DFT results

Mg2HgZnO4 (P4mm), under +3.6% shear between [110] and [001]; GGA-PBE; energy relative to the unstrained structure: 1.841 meV/atom; shearing stress (τ): 1.398 GPa
Ti3Pb (P6_3/mmc), (0001) plane strained biaxially by +3.6%; LDA (VWN); density of electronic states g(E) within roughly 0.2 eV on either side of the Fermi level: 1.339 states/eV per atom
MgNi4PbSi2 (P-6m2); GGA-PBEsol; mean atomic volume: 14 Å^3/atom
Al3B3N4As2 (P3m1), at 1.5 GPa; PBE+D3(BJ); mean atomic volume: 12 Å^3/atom
Ga4Al4As7Sb (Pm); PET-OMAD-S (machine-learned potential); arithmetic mean of the Voigt and Reuss shear moduli: 35.75 GPa; polycrystalline Young's modulus (Hill): 90.20 GPa
NaBiF2I2 (P4mm); revTPSS; electron band mass: 0.33 mₑ
Ca2SiN2Cl2 (C2/m), at 2 GPa; r²SCAN; K_0: 57 GPa
BaSrHf2O6 (P4/mmm), under +4.5% shear between [001] and [110]; GGA-PBE (remark: doubtful: the result may have an error that comes from the set-up or the analysis); electron band mass: 0.48 mₑ
Ni2AgAl (Fm-3m); PET-OMat-S (machine-learned potential); formation enthalpy: -0.2 eV atom⁻¹
Zr3Mg (Pm-3n); SevenNet-0 (machine-learned potential) (remark: without LO-TO splitting); maximum zone-center phonon frequency (no LO-TO splitting): 221 1/cm
HfSn2SiO8 (Pmmm), +2% biaxial strain in the (001) plane; r²SCAN; mean atomic volume: 12 Å^3/atom
RbBiTe2 (P6_3/mmc); r2SCAN+SOC; formation enthalpy: -0.7 eV atom⁻¹